Calculated properties

Rh3NiGa2(11-20) surface (P-3m1, trigonal), 4.2 Å film by r2SCAN+rVV10 => WF 4.9 eV
V3Rh7, slab cut parallel to the (100) plane, about 13 Å thick ({110} on the underlying cubic axes) by BEEF-vdW => WF 4.4 eV